First-principles data

rhombohedral Hf-W-Al compound Hf2WAl3 in R-3m, +3% uniaxial strain along [0001]
functional: DFT-PBEsol
lowest optical phonon at the zone centre (negative if imaginary): 98.93 cm⁻¹

InHCl in I4/mmm
functional: PET-OMAD-S (machine-learned potential)
remark: doubtful: it relaxed to a cell whose proportions differ from the given one's by over 8%; without LO-TO splitting
highest zone-center phonon frequency: 4123 cm⁻¹